First-principles data

Crystal	Space group	Method	Result
DyBi	Fm-3m	r2SCAN	hyperbolic bandwidth 0.00 eV; C* value in CIELAB colour space 0.0; CIE 1976 lightness (L*) 70; a* 0.00; CIE b* 0.0; smallest principal value of ħω_p 2.29 eV
Ta4FeGa	P4/mcc	r2SCAN	hyperbolic bandwidth 0.00 eV; C* value in CIELAB colour space 4; CIE 1976 lightness (L*) 79; a* -1; CIE b* 3; smallest principal value of ħω_p 1.57 eV
PdGeTe4	P2/m	r²SCAN+rVV10	hyperbolic bandwidth 0.00 eV; C* value in CIELAB colour space 3; CIE 1976 lightness (L*) 92.2; a* -1; CIE b* 3; smallest principal value of ħω_p 5.31 eV
rhombohedral intermetallic Dy$_3$Cd$_8$	No. 166	r²SCAN+rVV10	hyperbolic bandwidth 0.00 eV; C* value in CIELAB colour space 0.0; CIE 1976 lightness (L*) 77; a* 0.00; CIE b* 0.0; smallest principal value of ħω_p 2.04 eV
trigonal indium tin antimonide InSnSb	No. 156	r2SCAN	hyperbolic bandwidth 0.00 eV; C* value in CIELAB colour space 4; CIE 1976 lightness (L*) 70.2; a* 4; CIE b* -1; α$_{sol}$ (flat surface) 57 %
monoclinic zirconium niobium carbide Zr$_2$Nb$_2$C$_3$	No. 12	r²SCAN+rVV10	hyperbolic bandwidth 0.00 eV; C* value in CIELAB colour space 3; CIE 1976 lightness (L*) 73; a* 3; CIE b* 2; smallest principal value of ħω_p 3.08 eV
C14 ZrAl2	P63/mmc	r2SCAN	hyperbolic bandwidth 0.00 eV; C* value in CIELAB colour space 0.0; CIE 1976 lightness (L*) 78.4; a* 0.00; CIE b* 0.0; smallest principal value of ħω_p 2.12 eV
orthorhombic barium indium oxide Ba$_7$In$_3$O$_2$	No. 65	r2SCAN	hyperbolic bandwidth 0.00 eV; C* value in CIELAB colour space 3; CIE 1976 lightness (L*) 75; a* -2; CIE b* 3; smallest principal value of ħω_p 1.30 eV
orthorhombic tantalum tungsten boride TaWB	No. 63	r2SCAN	hyperbolic bandwidth 0.00 eV; C* value in CIELAB colour space 2; CIE 1976 lightness (L*) 77; a* 1; CIE b* 2; smallest principal value of ħω_p 4.51 eV
orthorhombic tantalum boride Ta$_8$B$_{11}$	No. 44	r2SCAN	hyperbolic bandwidth 0.00 eV; C* value in CIELAB colour space 2; CIE 1976 lightness (L*) 77; a* 0.00; CIE b* 2; ratio of the second-largest to the largest principal plasma energy 0.91
rhombohedral calcium rhodium silicide Ca$_2$Rh$_3$Si	No. 166	r2SCAN	hyperbolic bandwidth 0.00 eV; C* value in CIELAB colour space 4; CIE 1976 lightness (L*) 82; a* -2; CIE b* 3; smallest principal value of ħω_p 3.79 eV
orthorhombic intermetallic Rb$_2$Au$_3$	No. 71	r2SCAN	hyperbolic bandwidth 0.20 eV; C* value in CIELAB colour space 6; CIE 1976 lightness (L*) 70; a* -6; CIE b* -2; smallest principal value of ħω_p 2.13 eV